First-principles data

Crystal; System; Theory; Remark; Nuclear quadrupole coupling constant C_Q of ¹⁷O [MHz]; Electric field gradient asymmetry parameter
amorphous InGaZnO4 of low density (4.75 g/cm³); "O atom (bonded to 2 Ga and 1 Zn; 3.26 Å from the defect) at interstitial H (charge +1; as a hydroxyl; nearest metals Zn at 2.5 Å, In at 2.6 Å, Ga at 2.6 Å, Zn at 2.6 Å and Zn at 2.8 Å)"; DFT-r2SCAN; "such values missed their lab check; a learned potential made the glass; includes a lasting rearrangement of the glass"; 5.23; 0.71